TiSiO<sub>4</sub> (Cmmm, orthorhombic), uniaxial strain ε = +1% along [001] by DFT-LDA -> strain energy 1.298 meV/atom, σ (uniaxial, tension positive) 4.651 GPa
tetragonal perovskite BaTiO<sub>3</sub>, uniaxial strain ε = -0.5% along [100] by DFT (PBE) -> strain energy 0.189 meV/atom, σ (uniaxial, tension positive) -0.906 GPa